Q: What does r2SCAN give for HfZrSn2O8 [P222] (remark: doubtful: it includes the strain energy of another functional's geometry)?
A: The energy of mixing from HfZr3O8 and HfSn3O8 in the P-42m structure is -12.03 meV/atom.